Simulation summary

crystal & symmetry & case & method & remark & result \\
\hline
monoclinic HfO2 & - & H_i–Mg_Hf center, total magnetization (μB): 0 for q = +1, 1 for q = 0 & HISS & one charge is never the lowest (negative U); this method missed its lab check & (+/0) CTL above the VBM 1.95 eV; (+/0) CTL below the CBM 4.62 eV \\
zircon (ZrSiO4) & - & Ta_Si center & DD-RSH-CAM & spin-orbit coupling matters here, and is left out; less sure for a partly filled d or f shell; this method missed its lab check & (+/0) CTL above the VBM 6.13 eV; (+/0) CTL below the CBM 1.86 eV \\
ferroelectric LiNbO3 & R3c & Fe on Nb's site & DD-RSH-CAM & less sure for a partly filled d or f shell; an unsure finite-size correction; the carriers may be the host's own; a charge may not be stable; this method missed its lab check & (6+/5+) CTL above the VBM 1.26 eV; (6+/5+) CTL below the CBM 4.94 eV \\
cubic Dy2O3 & Ia-3, #206 & Re_Dy center, at the 8a Wyckoff position with 6 O nearest neighbours, average distance 2.28 Å & G₀W₀@r²SCAN + r²SCAN relaxation energies & spin-orbit coupling matters here, and is left out; less sure for a partly filled d or f shell; an unsure finite-size correction; the host's gap may be too narrow; not converged with the cell's size; not checked against measurements & (4+/3+) CTL above the VBM 1.21 eV \\
AlN & - & Zn_Al–Ge_Al center, most stable configuration of each charge state & DD-r²SCAN & not checked against measurements & (+/0) CTL above the VBM 0.91 eV; pressure coefficient of the (+1/0) charge transition level with respect to the valence band edge -4 meV/GPa; pressure coefficient of the energy separation from the (+1/0) level up to the CBM 47 meV/GPa \\
Zr substituting for S in free-standing monolayer 2H-MoS2 & - & - & r²SCAN+rVV10 & such values missed their lab check & (+/0) CTL above the VBM 0.14 eV; (+/0) CTL below the CBM 1.63 eV; CTL (+1/0) w.r.t. vacuum -6.02 eV \\
tetragonal AlGaSb2 & P-4m2, #115 & vanadium at the gallium position, atomically ordered alloy & r²SCAN+rVV10 with HSE06 band edges & spin-orbit coupling matters here, and is left out; less sure for a partly filled d or f shell; this method missed its lab check & (0/-) CTL above the VBM 0.97 eV; (0/-) CTL below the CBM 0.12 eV \\
corundum (Al2O3) & - & Ge_Al–C_O center, most stable configuration of each charge state & r²SCAN & not checked against measurements & (0/-) CTL above the VBM 3.71 eV; pressure coefficient of the (0/-1) charge transition level with respect to the valence band edge 13 meV/GPa; pressure coefficient of the energy separation from the (0/-1) level up to the CBM 37 meV/GPa \\